{"formula": "C10H16Cl3N5Os", "sg": "C2/c", "xc": "r²SCAN+rVV10 shifted to the HSE06 gap", "absorption threshold for vertical transitions at α = 1 μm⁻¹ [eV]": 3.29, "calculated energy difference ΔE (absorption onset minus band gap) [eV]": 0.03, "absorption threshold for vertical transitions at α = 10 μm⁻¹ [eV]": 4.18, "coefficient of direct absorption for 589 nm light [per μm]": 0.00, "ideal PCE at 0.5 μm absorber thickness (direct transitions only) [%]": 1.2}
{"formula": "iron mercury thiocyanate", "sg": "I-4", "xc": "DFT-r2SCAN", "net magnetization [μB per atom]": 0.29}
{"formula": "La2O6W", "sg": "C2/c", "xc": "DFT-HSE06", "calculated energy band gap [eV]": 4.40}
{"formula": "C15H18N2O5", "sg": "P-1", "xc": "r²SCAN+rVV10 shifted to the HSE06 gap", "calculated energy difference ΔE (absorption onset minus band gap) [eV]": 0.06, "absorption threshold for vertical transitions at α = 10 μm⁻¹ [eV]": 3.41, "coefficient of direct absorption for 589 nm light [per μm]": 0.00, "ideal PCE at 0.5 μm absorber thickness (direct transitions only) [%]": 1.6}
{"formula": "SrSe2O5", "sg": "P-1", "xc": "DFT-r2SCAN", "bulk modulus B0 [GPa]": 33}
{"formula": "Ce3LiS7Si", "sg": "P63", "xc": "r²SCAN shifted to the HSE06 gap", "n(E ⊥ c) at 589 nm": 2.39, "c-axis refractive index at 589 nm": 2.40}
{"formula": "SrPt3In3", "sg": "Pmmn", "xc": "DFT-r2SCAN", "Re(ε) at 633 nm": -10, "ε″(633 nm)": 14}
{"formula": "Au2Ca5Cd", "sg": "I4/mcm", "xc": "DFT-r2SCAN", "imaginary part of the interband dielectric function at 0.5 eV": 83, "imaginary part of the interband dielectric function at 0.75 eV": 46, "imaginary part of the interband dielectric function at 1 eV": 35, "imaginary part of the interband dielectric function at 1.25 eV": 26, "imaginary part of the interband dielectric function at 1.5 eV": 16, "imaginary part of the interband dielectric function at 2 eV": 9.3}
{"formula": "IrMg8Zn2", "sg": "Imm2", "xc": "DFT-r2SCAN", "product of resistivity and electron mean free path along the least favourable axis [×10⁻¹⁶ Ω m²]": 19.9}
{"formula": "Br2Li4S", "sg": "P4122", "xc": "DFT-r2SCAN", "formation energy per atom [eV per atom]": -1.59}
{"formula": "ZrNi2Ir", "sg": "Pmmn", "xc": "DFT-r2SCAN", "dNN(Ni–Ir) [Å]": 2.55, "dNN(Zr–Ni) [Å]": 2.72}
{"formula": "Cu2GaS4Sr", "sg": "I-42m", "xc": "DFT-r2SCAN", "remark": "metallic, and in good metals electrons carry most of the heat", "B/G ratio": 2.31, "speed of longitudinal sound waves [km s⁻¹]": 4.92, "speed of sound (transverse waves) [km s⁻¹]": 2.58, "average acoustic velocity [km s⁻¹]": 2.88, "ΘD [K]": 317, "minimum lattice thermal conductivity κ_min [W/(m·K)]": 0.77}
{"formula": "In6RhSb2", "sg": "P-62m", "xc": "r²SCAN+rVV10", "volume per atom [Å3/atom]": 24.4}
{"formula": "CrHfNbO6", "sg": "P42nm", "xc": "r²SCAN+U shifted to the HSE06 gap", "zero-frequency electronic refractive index": 2.20, "ε∞": 4.86, "index of refraction at 589 nm": 2.27, "Δn (long-wavelength limit)": 0.123, "Δn(589 nm)": 0.131, "Abbe's number": 25}
{"formula": "Ga3Ru", "sg": "P42/mnm", "xc": "DFT-r2SCAN", "mean Bader atomic volume of ruthenium [Å3]": 19.1, "mean Bader atomic volume of gallium [Å3]": 17.0}
{"formula": "Au2YZn", "sg": "Pnma", "xc": "DFT-r2SCAN", "formation energy per atom [eV per atom]": -0.70}